## Fe (space group I4/mmm), substitutional copper dopant (CuFe), 1 in 32
GGA-PBE results
a-axis length: 2.426 Å
c: 3.685 Å
mean distance between the dopant and its 12 nearest neighbours: 2.519 Å
relative variation of the volume per atom: 0.642 %